Calculated properties

Within DFT-r2SCAN, CoRhPt (I4mm) is found to have a volume of 14 Å³ per atom.

Within DFT-r2SCAN, FrRbSnO3 (C2/c, No. 15) is found to have a field gradient Vzz (Fr) of -24.2 ×10²¹ V/m², a field gradient's asymmetry (Fr) of 0.80, a field gradient Vzz (Rb) of 5.32 ×10²¹ V/m², a field gradient's asymmetry (Rb) of 0.92, a quadrupole coupling size (Rb) of 17.2 MHz and a highest NQR line (Rb) of 9.71 MHz.

Within DFT-r2SCAN, ordered SrIn0.25Al0.75 (Pmm2, No. 25) is found to have an electrons per atom (filled shells, In 5s) of 1.4, a band centre from the Fermi level (filled shells, In 5s) of -5.30 eV, an electrons per atom (filled shells, In 5p) of 3.0, a band centre from the Fermi level (filled shells, In 5p) of -1.33 eV, an electrons per atom (filled shells, Al 3p) of 2.9 and a band centre from the Fermi level (filled shells, Al 3p) of -1.33 eV.

MgBeO2 (Pna2_1, No. 33) was studied in DFT-r2SCAN, where its elastic constant (C11) equals 250 GPa, its elastic constant (C12) equals 133 GPa, its elastic constant (C13) equals 103 GPa, its elastic constant (C22) equals 270 GPa, its elastic constant (C23) equals 127 GPa and its elastic constant (C33) equals 258 GPa.

Within r²SCAN+rVV10, AlGeI (Cmcm) is found to have a band centre from the valence band top (filled shells, I 5p) of -4.12 eV.

Y3Zn9Si2 (Immm, No. 71) was studied in DFT-r2SCAN, where its colour CIELAB (L*) equals 80, its colour CIELAB (a*) equals 0.00, its colour CIELAB (b*) equals 0.00 and its colour CIELAB (C*) equals 1.

Within r²SCAN+rVV10, La4BiSb2As (P2/m) is found to have an electrons per atom (filled shells, La 5d) of 1.9, an electrons per atom (filled shells, La 4f) of 0.2, a band centre from the Fermi level (filled shells, La 4f) of -1.17 eV, an electrons per atom (filled shells, Bi 6s) of 1.6, a band centre from the Fermi level (filled shells, Bi 6s) of -10.18 eV and an electrons per atom (filled shells, Bi 6p) of 3.7.

InHF (C2/m, No. 12) was studied in r²SCAN+rVV10, where its quadrupole coupling size (H) equals 0.214 MHz, its highest NQR line (H) equals 0.160 MHz, its field gradient Vzz (F) equals -4.27 ×10²¹ V/m² and its field gradient's asymmetry (F) equals 0.68.

Within r²SCAN+U, TlCeIn2Cl6 (R3, No. 146) is found to have a nearest neighbours (Ce–Cl) of 2.76 Å, a nearest neighbours (In–Cl) of 3.03 Å and a nearest neighbours (Tl–Cl) of 3.14 Å.

Na3AuH4 (Pmn2_1, No. 31) was studied in DFT-r2SCAN, where its electron density of states mass equals 0.94 m_e, its effective density of conduction states at 300 K equals 2.3e+19 per cm³, its distance to the next conduction band equals 0.44 eV, its hole mass equals 0.86 m_e, its hole density of states mass equals 1.7 m_e and its effective density of valence states at 300 K equals 5.4e+19 per cm³.

Within DFT-r2SCAN, colusite Cu13Ge3WS16 is found to have a states at the Fermi level per eV per atom of its element (Cu 3d) of 0.34, a states at the Fermi level per eV per atom of its element (Ge 4s) of 0.004, a states at the Fermi level per eV per atom of its element (Ge 4p) of 0.025, a states at the Fermi level per eV per atom of its element (W 5d) of 0.23 and a states at the Fermi level per eV per atom of its element (S 3p) of 0.27.

La2CuMnS5 (Cmc2_1, No. 36) was studied in DFT-r2SCAN, where its calculated band gap equals 0.0 eV.

Within DFT-r2SCAN, Ni3Sb2Se2 (C2/m, No. 12) is found to have an interband ε2 (0.5 eV) of 59, an interband ε2 (0.75 eV) of 38, an interband ε2 (1 eV) of 35, an interband ε2 (1.25 eV) of 31, an interband ε2 (1.5 eV) of 26 and an interband ε2 (2 eV) of 19.

Within DFT-r2SCAN, La2RhPtIn4 (Amm2, No. 38) is found to have a states at the Fermi level per eV per atom of its element (La 5d) of 0.83, a states at the Fermi level per eV per atom of its element (La 4f) of 0.076, a states at the Fermi level per eV per atom of its element (Rh 4d) of 0.30, a states at the Fermi level per eV per atom of its element (Pt 5d) of 0.14, a states at the Fermi level per eV per atom of its element (In 5s) of 0.061 and a states at the Fermi level per eV per atom of its element (In 5p) of 0.39.

CsKPdH4 (I-4m2, No. 119) was studied in r²SCAN shifted to the HSE06 gap, where its onset of direct absorption at 1 per μm equals 3.73 eV, its calculated onset above band gap equals 0.05 eV, its onset of direct absorption at 10 per μm equals 4.37 eV, its direct absorption at 589 nm equals 0.00 per μm and its efficiency of an ideal solar cell 0.5 μm thick by direct absorption equals 0.4 %.

Within DFT-r2SCAN, La3IrAl3Si2 (P-62m, No. 189) is found to have an interband ε2 (3 eV) of 21 and an interband ε2 (5 eV) of 8.7.

Rb2S2 (dirubidium disulfide) (P-62m, No. 189) was studied in r²SCAN+rVV10, where its hole mass (in the ab plane) equals 17 m_e and its hole mass (along c) equals 1.7 m_e.

ZrRhB4 (Pbam, No. 55) was studied in DFT-r2SCAN, where its states at the Fermi level per eV per atom of its element (Zr 4d) equals 0.55, its states at the Fermi level per eV per atom of its element (Rh 4d) equals 0.63 and its states at the Fermi level per eV per atom of its element (B 2p) equals 0.13.

SrAg3F12 (R-3c, No. 167) was studied in DFT-r2SCAN, where its mean Bader charge (Ag) equals 1.58 e, its mean Bader charge (Sr) equals 1.77 e and its mean Bader charge (F) equals -0.54 e.

Within DFT-r2SCAN, Lu2ReB6 (Pbam) is found to have a states at the Fermi level per eV per atom of its element (Lu 5d) of 0.14, a states at the Fermi level per eV per atom of its element (Lu 4f) of 0.012, a states at the Fermi level per eV per atom of its element (Re 5d) of 0.81 and a states at the Fermi level per eV per atom of its element (B 2p) of 0.082.

KMgPO4 (magnesium potassium phosphate) (P2_1/c, No. 14) was studied in r²SCAN shifted to the HSE06 gap, where its refractive index at long wavelengths equals 1.51, its electronic permittivity equals 2.28, its refractive index at 589 nm equals 1.52, its birefringence at long wavelengths equals 0.008, its birefringence at 589 nm equals 0.008 and its Abbe number equals 79.

Within DFT-r2SCAN, SrCd4O5 (I4/m) is found to have an electron mass (in the ab plane) of 0.20 m_e and an electron mass (along c) of 0.25 m_e.

Within DFT-r2SCAN, Hf3Cu4Ga4 (Immm) is found to have an absorption of a small sphere in water (400 to 700 nm) of 15 μm²/μm³ and an absorption of a small sphere in water (700 to 1350 nm) of 5.3 μm²/μm³.

Nb3I7Cl (P3m1, No. 156) was studied in r²SCAN+rVV10 shifted to the HSE06 gap, where its refractive index at long wavelengths equals 2.95, its electronic permittivity equals 8.70, its refractive index at 589 nm equals 3.07, its birefringence at long wavelengths equals 0.549, its birefringence at 589 nm equals 0.417 and its onset of direct absorption at 1 per μm equals 1.12 eV.

ZrCuP2 (P4/nmm, No. 129) was studied in DFT-r2SCAN, where its calculated band gap equals 0.0 eV.

Rb2KTlCl6 (P2_1/c, No. 14) was studied in r²SCAN+rVV10, where its quadrupole coupling size (K) equals 0.709 MHz, its highest NQR line (K) equals 0.362 MHz, its field gradient Vzz (Tl) equals 2.78 ×10²¹ V/m² and its field gradient's asymmetry (Tl) equals 0.50.

Within DFT-r2SCAN, CaTeO3 (calcium tellurite) (P2_1/c, No. 14) is found to have a bulk over shear modulus of 1.44, a longitudinal sound speed of 3.65 km/s, a transverse sound speed of 2.19 km/s, a mean sound speed of 2.43 km/s, a Debye temperature of 280 K and a minimum lattice thermal conductivity of 0.67 W/(m K).

ZrPd2Au (I4/mmm, No. 139) was studied in DFT-r2SCAN, where its reflectance (450 nm) equals 55 %, its reflectance (550 nm) equals 53 %, its reflectance (633 nm) equals 53 % and its reflectance (650 nm) equals 52 %.

Within DFT-r2SCAN, Cu3(PO4)2 (copper(II) orthophosphate) (P-1, No. 2) is found to have an electrons per atom (filled shells, Cu 3d) of 9.2, a band centre from the valence band top (filled shells, Cu 3d) of -2.13 eV, an electrons per atom (filled shells, P 3p) of 1.1, a band centre from the valence band top (filled shells, P 3p) of -6.14 eV, an electrons per atom (filled shells, O 2p) of 5.1 and a band centre from the valence band top (filled shells, O 2p) of -4.02 eV.

Ti2Cu2Ga3 (Cmcm, No. 63) was studied in DFT-r2SCAN, where its volume equals 14 Å³ per atom.

Mg3TiPt4 (Pmma, No. 51) was studied in DFT-r2SCAN, where its wavelength (dip in reflectance) equals 670 nm and its reflectance (dip in reflectance) equals 56 %.

AsIF3 (Pc, No. 7) was studied in r²SCAN+rVV10, where its mean Bader basin volume (As) equals 16.1 Å³, its mean Bader basin volume (I) equals 39.8 Å³ and its mean Bader basin volume (F) equals 16.6 Å³.